With HSE06 on r2SCAN geometries, we obtain for an O atom (bonded to 1 Ga and 2 Zn; 2.87 Å from the defect) at an O vacancy holding two H (charge 0; as two H on metals; the missing O was bonded to 2 In, 1 Ga and 1 Zn; nearest metals Zn at 2.1 Å, Ga at 2.1 Å, In at 2.2 Å, In at 2.3 Å and In at 3.4 Å) in a-InGaZnO (In:Ga:Zn = 5:1:3) (remark: such values missed their lab check; a learned potential made the glass; the sign means little, as η is near 1) a quadrupole coupling C_Q of ¹⁷O of 4.45 MHz. Calculations on an O atom (bonded to 3 In and 1 Zn; 1.93 Å from the defect) at interstitial H (charge -1; as a hydroxyl; nearest metals In at 2.5 Å, In at 2.6 Å, Zn at 2.6 Å, Zn at 2.7 Å and Zn at 2.7 Å) in amorphous In-Ga-Zn oxide (In:Ga:Zn = 3:1:2) with LAK on r2SCAN geometries (remark: such values missed their lab check; a learned potential made the glass; metals trap two of the electrons, and in HSE06 such forms are almost never as stable as charge +1; includes a lasting rearrangement of the glass) yield a quadrupole coupling C_Q of ¹⁷O of -2.10 MHz. Calculations on an O atom (bonded to 1 In, 1 Ga and 2 Zn; 3.38 Å from the defect) at an O vacancy holding one H (charge +1; as H on metal; the missing O was bonded to 2 In, 1 Ga and 1 Zn; nearest metals In at 2.0 Å, Zn at 2.1 Å, In at 2.4 Å, Ga at 3.0 Å and Ga at 3.3 Å) in amorphous In-Ga-Zn oxide (In:Ga:Zn = 1:3:2) with LAK on r2SCAN geometries (remark: such values missed their lab check; a learned potential made the glass) yield a quadrupole coupling C_Q of ¹⁷O of 3.20 MHz. With DFT-r2SCAN, we obtain for an O atom (bonded to 2 In and 2 Zn; 3.93 Å from the defect) at interstitial H (charge +1; as a hydroxyl; nearest metals Zn at 2.4 Å, In at 2.7 Å, In at 2.7 Å, Zn at 2.9 Å and Zn at 3.0 Å) in a-InGaZnO (In:Ga:Zn = 2:1:3) (remark: such values missed their lab check; a learned potential made the glass) a quadrupole coupling C_Q of ¹⁷O of -1.85 MHz and a field-gradient asymmetry η of 0.23. Calculations on an O atom (bonded to 2 Ga and 1 Zn; 3.54 Å from the defect) at an O vacancy (charge +2; the missing O was bonded to 2 In and 2 Zn; nearest metals Zn at 2.1 Å, In at 2.2 Å, In at 2.3 Å, Zn at 2.5 Å and Ga at 2.7 Å) in a-InGaZnO$_4$ (cooling rate 3 K/ps) with DFT-r2SCAN (remark: such values missed their lab check; a learned potential made the glass; includes a lasting rearrangement of the glass) yield a quadrupole coupling C_Q of ¹⁷O of 5.52 MHz and a field-gradient asymmetry η of 0.19. Calculations on an O atom (bonded to 3 Ga; 2.59 Å from the defect) at interstitial H (charge -1; as a hydroxyl; nearest metals Ga at 2.4 Å, In at 2.5 Å, In at 2.6 Å, Ga at 2.6 Å and Ga at 2.8 Å) in amorphous In-Ga oxide (In:Ga = 1:1) with LAK on r2SCAN geometries (remark: such values missed their lab check; a learned potential made the glass; it may ionize in a larger cell; metals trap two of the electrons, and in HSE06 such forms are almost never as stable as charge +1; includes a lasting rearrangement of the glass) yield a quadrupole coupling C_Q of ¹⁷O of 5.53 MHz. Calculations on an O atom (bonded to 1 In, 1 Ga and 1 Zn; 3.97 Å from the defect) at interstitial H (charge -1; as a hydroxyl; nearest metals Ga at 2.5 Å, In at 2.6 Å, Zn at 2.6 Å, Zn at 3.0 Å and In at 3.1 Å) in a-InGaZnO (In:Ga:Zn = 3:2:1) with DFT-r2SCAN (remark: such values missed their lab check; a learned potential made the glass; it may ionize in a larger cell; metals trap two of the electrons, and in HSE06 such forms are almost never as stable as charge +1; includes a lasting rearrangement of the glass) yield a quadrupole coupling C_Q of ¹⁷O of 4.75 MHz and a field-gradient asymmetry η of 0.43. Calculations on an O atom (bonded to 3 Ga; 3.18 Å from the defect) at an O vacancy with two H 3.5 and 4.1 Å away (charge 0; as two H on metals; the missing O was bonded to 1 In and 2 Ga; the metals nearest to the vacant site are Ga at 2.0 Å, In at 2.0 Å, Ga at 2.3 Å, In at 3.0 Å and In at 3.5 Å) in a-In-Ga-O (cation ratio In:Ga = 1:2) with LAK on r2SCAN geometries (remark: such values missed their lab check; a learned potential made the glass) yield a quadrupole coupling C_Q of ¹⁷O of 6.04 MHz. With LAK on r2SCAN geometries, we obtain for an O atom (bonded to 4 Zn; 2.83 Å from the defect) at an O vacancy (charge +2; the missing O was bonded to 2 Ga and 2 Zn; nearest metals Ga at 1.9 Å, Zn at 2.2 Å, Zn at 2.3 Å, Ga at 3.3 Å and Zn at 3.6 Å) in a-Ga-Zn-O (cation ratio Ga:Zn = 1:1) (remark: such values missed their lab check; a learned potential made the glass; includes a lasting rearrangement of the glass) a quadrupole coupling C_Q of ¹⁷O of 3.61 MHz. With LAK on r2SCAN geometries, we obtain for an O atom (bonded to 1 Ga and 2 Zn; 3.88 Å from the defect) at interstitial H (charge +1; as a hydroxyl; nearest metals Zn at 2.4 Å, Zn at 2.4 Å, Zn at 2.5 Å, Zn at 2.5 Å and Zn at 2.7 Å) in a-Ga-Zn-O (cation ratio Ga:Zn = 1:5) (remark: such values missed their lab check; a learned potential made the glass) a quadrupole coupling C_Q of ¹⁷O of 5.30 MHz. With LAK on r2SCAN geometries, we obtain for an O atom (bonded to 1 In and 3 Zn at 1.93 to 2.13 Å) in a-InGaZnO (In:Ga:Zn = 1:1:2) (defect-free, melt-quenched sample 7) (remark: such values missed their lab check; a learned potential made the glass) a quadrupole coupling C_Q of ¹⁷O of 1.90 MHz. Calculations on an O atom (bonded to 2 Ga and 1 Zn at 1.85 to 2.04 Å) in amorphous Ga-Zn oxide (Ga:Zn = 1:2) (defect-free, quenched sample 4) with LAK on r2SCAN geometries (remark: such values missed their lab check; a learned potential made the glass) yield a quadrupole coupling C_Q of ¹⁷O of 4.64 MHz. Calculations on an O atom (bonded to 3 Ga; 2.82 Å from the defect) at an O vacancy with one H 3.4 Å away (charge +1; as H on metal; the missing O was bonded to 2 Ga and 1 Zn; the metals nearest to the vacant site are Ga at 1.7 Å, Ga at 2.0 Å, Zn at 2.1 Å, Ga at 3.3 Å and Zn at 3.4 Å) in a-Ga-Zn-O (cation ratio Ga:Zn = 2:1) with DFT-r2SCAN (remark: such values missed their lab check; a learned potential made the glass) yield a quadrupole coupling C_Q of ¹⁷O of 5.37 MHz and a field-gradient asymmetry η of 0.83. With LAK on r2SCAN geometries, we obtain for an O atom (bonded to 2 In and 2 Zn at 1.98 to 2.19 Å) in a-In-Zn-O (cation ratio In:Zn = 2:1) (defect-free, melt-quenched sample 8) (remark: such values missed their lab check; a learned potential made the glass) a quadrupole coupling C_Q of ¹⁷O of -2.17 MHz. With r2SCAN with semicore states, we obtain for an O atom (bonded to 1 In and 3 Zn at 2.01 to 2.19 Å) in amorphous In-Zn oxide (In:Zn = 1:5) (defect-free, quenched sample 4) (remark: such values missed their lab check; a learned potential made the glass) a quadrupole coupling C_Q of ¹⁷O of -4.06 MHz. With LAK on r2SCAN geometries, we obtain for an O atom (bonded to 2 Ga and 1 Zn; to 1 In, 2 Ga and 1 Zn without the defect; 2.82 Å from the defect) at interstitial H (charge -1; as H on metal; nearest metals Ga at 1.6 Å, In at 1.9 Å, Ga at 2.9 Å, In at 3.3 Å and Ga at 3.4 Å) in amorphous In-Ga-Zn oxide (In:Ga:Zn = 2:3:1) (remark: such values missed their lab check; a learned potential made the glass; usually not the lowest form at this charge; includes a lasting rearrangement of the glass) a quadrupole coupling C_Q of ¹⁷O of 3.77 MHz. With HSE06 on r2SCAN geometries, we obtain for an O atom (bonded to 4 In; 3.26 Å from the defect) at interstitial H (charge +1; as a hydroxyl; nearest metals In at 2.5 Å, In at 2.6 Å, In at 2.6 Å, In at 2.8 Å and In at 3.1 Å) in amorphous In-Ga-Zn oxide (In:Ga:Zn = 10:1:1) (remark: such values missed their lab check; a learned potential made the glass; includes a lasting rearrangement of the glass) a quadrupole coupling C_Q of ¹⁷O of 4.41 MHz. With HSE06 on r2SCAN geometries, we obtain for an O atom (bonded to 1 In and 3 Zn; 3.10 Å from the defect) at an O vacancy holding one H (charge -1; as H on metal; the missing O was bonded to 2 In and 2 Zn; nearest metals Zn at 1.9 Å, In at 2.1 Å, Zn at 2.4 Å, In at 2.5 Å and Zn at 2.9 Å) in a-In-Zn-O (cation ratio In:Zn = 1:2) (remark: such values missed their lab check; a learned potential made the glass; it may ionize in a larger cell; metals trap two of the electrons, and in HSE06 such forms are almost never as stable as charge +1; includes a lasting rearrangement of the glass) a quadrupole coupling C_Q of ¹⁷O of 3.49 MHz. With HSE06 on r2SCAN geometries, we obtain for an O atom (bonded to 3 In; to 4 In without the defect; 3.82 Å from the defect) at interstitial H (charge +1; as a hydroxyl; nearest metals Zn at 2.6 Å, In at 2.7 Å, In at 3.0 Å, In at 3.0 Å and In at 3.0 Å) in a-InGaZnO (In:Ga:Zn = 2:1:1) (remark: such values missed their lab check; a learned potential made the glass; includes a lasting rearrangement of the glass) a quadrupole coupling C_Q of ¹⁷O of 4.53 MHz. Calculations on an O atom (bonded to 4 In; to 3 In, 1 Ga and 1 Zn without the defect; 1.73 Å from the defect) at an O vacancy (charge +2; the missing O was bonded to 4 In; nearest metals In at 2.2 Å, In at 2.4 Å, In at 2.5 Å, In at 2.8 Å and Zn at 3.3 Å) in amorphous In-Ga-Zn oxide (In:Ga:Zn = 3:1:1) with LAK on r2SCAN geometries (remark: such values missed their lab check; a learned potential made the glass; includes a lasting rearrangement of the glass; the sign means little, as η is near 1) yield a quadrupole coupling C_Q of ¹⁷O of -1.08 MHz. With LAK on r2SCAN geometries, we obtain for an O atom (bonded to 3 Ga; 2.69 Å from the defect) at an O vacancy holding one H (charge -1; as H on metal; the missing O was bonded to 1 In and 2 Ga; nearest metals Ga at 1.4 Å, Ga at 1.6 Å, In at 2.4 Å, Ga at 2.9 Å and Ga at 3.4 Å) in amorphous In-Ga oxide (In:Ga = 1:5) (remark: such values missed their lab check; a learned potential made the glass; metals trap two of the electrons, and in HSE06 such forms are almost never as stable as charge +1) a quadrupole coupling C_Q of ¹⁷O of 5.35 MHz. Calculations on an O atom (bonded to 2 Ga; to 3 Ga without the defect; 3.48 Å from the defect) at interstitial H (charge -1; as a hydroxyl; nearest metals Zn at 2.3 Å, Ga at 2.3 Å, Ga at 2.4 Å, Ga at 2.7 Å and Ga at 3.0 Å) in a-Ga-Zn-O (cation ratio Ga:Zn = 5:1) with HSE06 on r2SCAN geometries (remark: such values missed their lab check; a learned potential made the glass; metals trap two of the electrons; includes a lasting rearrangement of the glass) yield a quadrupole coupling C_Q of ¹⁷O of -5.88 MHz. With LAK on r2SCAN geometries, we obtain for an O atom (bonded to 1 In and 2 Ga at 1.82 to 2.21 Å) in a-InGaZnO (In:Ga:Zn = 1:2:1) (defect-free, melt-quenched sample 6) (remark: such values missed their lab check; a learned potential made the glass) a quadrupole coupling C_Q of ¹⁷O of 4.98 MHz. Calculations on an O atom (bonded to 1 In and 2 Ga; to 3 Ga without the defect; 2.56 Å from the defect) at interstitial H (charge -1; as H on metal; nearest metals Ga at 1.7 Å, Zn at 1.9 Å, Ga at 2.5 Å, Ga at 2.6 Å and Ga at 3.2 Å) in a-InGaZnO (In:Ga:Zn = 1:4:1) with LAK on r2SCAN geometries (remark: such values missed their lab check; a learned potential made the glass; usually not the lowest form at this charge) yield a quadrupole coupling C_Q of ¹⁷O of 4.93 MHz.